DFT results

formula, space group, theory, result
Al1 Pt1 Rh1 Zn1, No. 216, DFT-r2SCAN, nearest-neighbour bond length d(Pt–Zn) 2.61 Å; nearest-neighbour bond length d(Rh–Al) 2.61 Å; nearest-neighbour bond length d(Rh–Zn) 2.61 Å
K2Cu3CdF12, R-3m, DFT-r2SCAN, nearest-neighbour bond length d(Cu–F) 1.88 Å; nearest-neighbour bond length d(Cd–F) 2.26 Å; nearest-neighbour bond length d(K–F) 2.75 Å